Simulation summary

According to GW (G0W0 from PBE), Ca2PbBr6 (C2/m) (+1.2% biaxial strain in the (001) plane) has a computed band-gap energy of 4.95 eV.
According to HSE06, B1 AlN has a computed band-gap energy of 6.14 eV. In the lab, AlN (wurtzite, P63mc) shows a band gap of 6.2 eV (300 K, direct).
At the HSE06 level, ordered Ge0.5Si0.5C (#160) (strained +3.6% in shear between [1-100] and [0001]) shows a computed band-gap energy of 0.79 eV.
At the optB86b-vdW level, PdCu4Sb (F-43m) shows a computed band-gap energy of 0.00 eV.